Computed values

Task: estimate the PBE+D3(BJ) result for Te2As2S (space group C2/m, no. 12) (biaxial ε_∥ = +2.4%, (100) plane).
Answer: longest distance from Te to its first shell of neighbours 3.069 Å and strain normal to the (100) plane -1.413 %

Task: estimate the rev-vdW-DF2 result for WMo3Te8 (space group Imm2, no. 44) (biaxial ε_∥ = +2%, (010) plane).
Answer: longest distance from Te to its first shell of neighbours 2.749 Å and strain normal to the (010) plane -1.093 %

Task: estimate the DFT (r2SCAN) result for Bi4O4TeSe (space group Cmmm, no. 65).
Answer: longest distance from Te to its first shell of neighbours 3.947 Å

Task: estimate the DFT (PBE) result for ZnHgSeTe (space group Pmm2, no. 25) (biaxial ε_∥ = +1.5%, (001) plane).
Answer: longest distance from Te to its first shell of neighbours 2.843 Å and strain normal to the (001) plane -1.898 %

Task: estimate the DFT (r2SCAN) result for Cd3MnTe4 (space group Pmm2, no. 25) (biaxial ε_∥ = +1.5%, (001) plane).
Answer: longest distance from Te to its first shell of neighbours 2.852 Å and strain normal to the (001) plane -2.076 %

Task: estimate the DFT (PBEsol) result for CdHg3Se2Te2 (space group Pm, no. 6) (biaxial ε_∥ = -3.6%, (001) plane).
Answer: longest distance from Te to its first shell of neighbours 2.818 Å and strain normal to the (001) plane 3.232 %

Q: What does PBE+D3(BJ) give for HfSeTe (space group P2/m, no. 10) (uniaxial strain ε = -1.2% along [100])?
A: The longest distance from Te to its first shell of neighbours is 2.865 Å and the mean transverse strain is 0.097 %.

Q: What does DFT (LDA) give for In4TeSe2S (space group Fmm2, no. 42) (biaxial ε_∥ = -1.5%, (001) plane)?
A: The longest distance from Te to its first shell of neighbours is 2.788 Å and the strain normal to the (001) plane is 1.142 %.

Task: estimate the DFT (r2SCAN) result for SnGe4Te5 (space group Cm, no. 8) (biaxial ε_∥ = -1.2%, (001) plane).
Answer: longest distance from Te to its first shell of neighbours 3.404 Å and strain normal to the (001) plane 1.522 %

Task: estimate the DFT (PBEsol) result for MnTe (space group Cmcm) (-2.4% uniaxial strain along [010]).
Answer: longest distance from Te to its first shell of neighbours 2.795 Å and mean transverse strain 1.231 %

Q: What does rev-vdW-DF2 give for Pd2TeSe3 (space group Pc) (-1.5% biaxial strain in the (001) plane)?
A: The longest distance from Te to its first shell of neighbours is 2.734 Å and the strain normal to the (001) plane is 2.423 %.

Q: What does DFT (PBEsol) give for Sn3Sb2Te6 (space group C2/m) (+1.5% biaxial strain in the (010) plane)?
A: The longest distance from Te to its first shell of neighbours is 3.209 Å and the strain normal to the (010) plane is -0.246 %.